Calculated properties

* BiSbSe2Te (space group R-3m): PBE+D3(BJ) hole effective mass m_h* harmonically averaged over directions 0.137 m_0
* MoSeTe (space group R3m), 2D sheet, 1 layer: PBE+D3(BJ) hole effective mass m_h* harmonically averaged over directions 0.876 m_0
* Sn2MgBr6 (space group P-31m): LDA hole effective mass m_h* harmonically averaged over directions 0.458 m_0, G_VRH 11.39 GPa, Hill Young's modulus E_H 31.03 GPa, single-crystal elastic constant C11 47.95 GPa, single-crystal elastic constant C12 29.26 GPa
* AlInO3 (space group R3c): r²SCAN hole effective mass m_h* harmonically averaged over directions 2.757 m_0, highest Γ-point phonon frequency of the simulation cell 698.3 cm^-1
* 3R-molybdenum(IV) sulfide, 2D sheet, 3 layers: r²SCAN+rVV10 hole effective mass m_h* harmonically averaged over directions 0.724 m_0
* SnGeSSe (space group Pmc21): LDA hole effective mass m_h* harmonically averaged over directions 0.372 m_0
* SnPS3 (space group R-3), 2D sheet, 2 layers: r²SCAN+rVV10 hole effective mass m_h* harmonically averaged over directions 0.518 m_0
* In2SeS (space group P63mc): PBEsol+D3(BJ) hole effective mass m_h* harmonically averaged over directions 0.172 m_0
* PtSn3Se2S6 (space group R-3m): GGA-PBEsol hole effective mass m_h* harmonically averaged over directions 0.657 m_0, enthalpy of mixing ΔH_mix from the R-3m end members Sn3PtS8 and Sn3PtSe8 7.991 meV/atom
* GaIn3Cd2S8 (space group C2): r²SCAN hole effective mass m_h* harmonically averaged over directions 0.565 m_0, enthalpy of mixing ΔH_mix from the Ama2 end members CdIn2S4 and CdGa2S4 4.068 meV/atom
* HfZrTiGeO8 (space group P222): GGA-PBEsol (remark: doubtful) hole effective mass m_h* harmonically averaged over directions 2.447 m_0
* Sn2TiS6 (space group C2/m): GLLB-SC hole effective mass m_h* harmonically averaged over directions 0.548 m_0
* TiHfPb2O6 (space group R3m): GGA-PBE hole effective mass m_h* harmonically averaged over directions 0.702 m_0
* Pt3RbCsS4 (space group Fmm2): GGA-PBEsol hole effective mass m_h* harmonically averaged over directions 1.143 m_0, G_VRH 9.31 GPa, Hill Young's modulus E_H 24.77 GPa, highest Γ-point phonon frequency of the simulation cell 390.8 cm^-1, enthalpy of mixing ΔH_mix from the Fmmm end members Cs2Pt3S4 and Rb2Pt3S4 1.588 meV/atom, polycrystalline Poisson's ratio ν (Hill average) 0.331
* Zr2CaBaO6 (space group Fm-3m): GGA-PBE (remark: doubtful) hole effective mass m_h* harmonically averaged over directions 1.293 m_0
* NiPtTi2Ge2 (space group R3m): BLYP hole effective mass m_h* harmonically averaged over directions 1.014 m_0